DFT results

| Formula | Case | Theory | Remark | Decadic logarithm of the forward rate constant in 1/s, corrected for zero-point energy, at 125 °C | Decadic logarithm of the forward rate constant in 1/s, corrected for zero-point energy, at 400 °C | log10 of the ZPE-corrected reverse rate constant in s⁻¹ at 125 °C | log10 of the ZPE-corrected reverse rate constant in s⁻¹ at 400 °C |
|---|---|---|---|---|---|---|---|
| an N dangling bond (backed by two Si) near the interface of nitrided SiO2 on Si(001) | 1.9 Å into the amorphous SiO2 from interface 2, total charge +1, reaction: N-H → bare N + H on a nearby anion | HISS + transition-state theory with a kT/h prefactor | one path at one site in one model; a carrier stays in the bands, so the reacting atoms have another charge; not checked against measurements | -28.2 | -11.2 | 5.9 | 9.0 |